Simulation summary

Within r²SCAN+rVV10, the (100) surface of ZnBe2Se3 (Cmc21) is found to have a surface energy of 0.59 J/m2.

Within r²SCAN+rVV10, the monoclinic Sb3Se2 (201) surface (C2/m) is found to have a surface energy of 0.32 J/m2.

Within r2SCAN, the orthorhombic Y2Ni2Ga (001) surface (Immm) (NSP calculation) is found to have a surface energy of 1.22 J/m2.

Within r2SCAN, the (100) surface of orthorhombic MnCoSi (Pnma) is found to have a surface energy of 2.19 J/m2.

The (401) surface of Mn3O5(OH) (Cm) was studied in r2SCAN (remark: may be polar), where its surface energy equals 0.83 J/m2.

the tetragonal Zr2Be2Tl (100) surface (P4/mbm) was studied in r2SCAN, where its surface energy equals 2.01 J/m2.

the monoclinic Sc4GeTe4 (001) surface (C2/m) was studied in r²SCAN+D4, where its surface energy equals 0.38 J/m2.

The (100) surface of Hg2SnGeAs4 (I-4) was studied in r²SCAN+rVV10, where its surface energy equals 0.64 J/m2.

Within r2SCAN, the rhombohedral ordered PbTe0.5S0.5 (10-14) surface (R-3m) is found to have a surface energy of 0.22 J/m2.

the hexagonal ThPtGa (10-10) surface (P-62m) was studied in r2SCAN, where its surface energy equals 1.52 J/m2.

the orthorhombic Sc6Pd5 (011) surface (Immm) was studied in r2SCAN, where its surface energy equals 1.38 J/m2.

The (010) surface of AgMg2GaTe4 (Pmn21) was studied in r²SCAN+rVV10, where its surface energy equals 0.39 J/m2.

the monoclinic Pb2Te3 (001) surface (C2/c) was studied in r²SCAN+rVV10, where its surface energy equals 0.37 J/m2.

The (101) surface of CoSb2O6 (P42/mnm) was studied in r2SCAN, where its surface energy equals 1.48 J/m2.

The (20-1) surface of Y4Zr3O12 (P-1) was studied in r2SCAN, where its surface energy equals 1.19 J/m2.

The (111) surface of SrBiO3 (P21/c) was studied in r²SCAN+rVV10 (remark: perhaps lowered by a distortion), where its surface energy equals 0.87 J/m2.

The (21-30) surface of SrZnOSe (P63mc) was studied in r2SCAN, where its surface energy equals 0.63 J/m2.

Within r²SCAN+rVV10, the tetragonal TiW7 (100) surface (P4/mmm) is found to have a surface energy of 3.73 J/m2.

the orthorhombic In3SnI5 (100) surface (P2_12_12_1) was studied in r²SCAN+rVV10, where its surface energy equals 0.23 J/m2.

The (210) surface of InNb3O9 (Pmc21) was studied in r2SCAN, where its surface energy equals 0.68 J/m2.

the rhombohedral Li3PrS3 (11-26) surface (R-3) was studied in r2SCAN, where its surface energy equals 0.51 J/m2.

the rhombohedral TiNb2C2 (0001) surface (R-3m) was studied in r2SCAN, where its surface energy equals 2.68 J/m2.

Within r2SCAN, the monoclinic As2TeSe2 (201) surface (C2/m) is found to have a surface energy of 0.08 J/m2.

The (131) surface of Sc4SiS2 (Cmcm) was studied in r2SCAN, where its surface energy equals 1.09 J/m2.